We ran r2SCAN+U on AgMgPuCl6 (silver magnesium plutonium chloride) (space group P-31c, #163) and found that its sizes of spin moments (with spin-orbit coupling, Pu) is 4.56 μB and its net spin moment (with spin-orbit coupling) is 4.86 μB per formula unit.
We ran r2SCAN+U on CsPu2F8 (space group C2/m) and found that its electrons per atom (filled shells, F 2p) is 5.5 and its band centre from the Fermi level (filled shells, F 2p) is -5.10 eV.
When Cs3ScSb2 (space group Ibam) is calculated with r2SCAN+rVV10, the bulk over shear modulus is 2.20, the longitudinal sound speed is 2.35 km/s, the transverse sound speed is 1.25 km/s, the mean sound speed is 1.40 km/s, the Debye temperature is 116 K and the minimum lattice thermal conductivity is 0.21 W/(m K).
We ran r²SCAN on the 197Au Mössbauer spectrum of Ni4AuIn (space group F-43m) and found that its quadrupole splitting (Au) is 0.00 mm/s.
We ran r2SCAN+rVV10 on MgGaAlTe4 (space group I-4) and found that its field gradient Vzz (Te) is -28.1 ×10²¹ V/m² and its field gradient's asymmetry (Te) is 0.86.
When CeZrN2Te (space group P21/m) is calculated with r2SCAN shifted to the HSE06 gap, the refractive index at long wavelengths is 3.26, the electronic permittivity is 10.6, the refractive index at 589 nm is 3.80, the birefringence at long wavelengths is 0.343, the birefringence at 589 nm is 0.493 and the onset of direct absorption at 1 per μm is 1.19 eV.
We ran r²SCAN on Ni6Ga5 (space group C2/m) and found that its electrons per atom (filled shells, Ni 3d) is 8.9, its band centre from the Fermi level (filled shells, Ni 3d) is -2.01 eV, its electrons per atom (filled shells, Ga 4s) is 1.2, its band centre from the Fermi level (filled shells, Ga 4s) is -7.01 eV, its electrons per atom (filled shells, Ga 4p) is 2.3 and its band centre from the Fermi level (filled shells, Ga 4p) is -4.21 eV.
When intermetallic LaAgGa2 (space group Pnma, #62) is calculated with r²SCAN, the field gradient Vzz (La) is -4.54 ×10²¹ V/m², the field gradient's asymmetry (La) is 0.91, the quadrupole coupling size (La) is 22.6 MHz, the highest NQR line (La) is 4.41 MHz, the field gradient Vzz (Ag) is 3.59 ×10²¹ V/m² and the field gradient's asymmetry (Ag) is 0.69.
We ran r²SCAN on HfPdPt6 (space group P4/mmm) and found that its absorption of a small sphere in water (400 to 700 nm) is 11 μm²/μm³ and its absorption of a small sphere in water (700 to 1350 nm) is 4.6 μm²/μm³.
We ran r²SCAN on intermetallic CaRu2Ga3 (space group Cmcm, #63) and found that its plasma frequency is 3.71 eV, its rms Fermi velocity is 4.64 ×10⁵ m/s, its resistivity times mean free path is 17.6 ×10⁻¹⁶ Ω m², its lowest plasma frequency is 2.71 eV, its highest plasma frequency is 4.13 eV and its resistivity times mean free path along best axis is 13.7 ×10⁻¹⁶ Ω m².
When Ba3Pt4Ge4 (space group Immm) is calculated with r²SCAN, the mean Bader charge (Ba) is 1.30 e, the mean Bader charge (Pt) is -0.97 e and the mean Bader charge (Ge) is -0.01 e.
When C17H10BrNO4 (space group P21, #4) is calculated with r2SCAN+rVV10 shifted to the HSE06 gap, the refractive index at long wavelengths is 1.83, the electronic permittivity is 3.35, the refractive index at 589 nm is 1.89, the birefringence at long wavelengths is 0.127, the birefringence at 589 nm is 0.155 and the Abbe number is 17.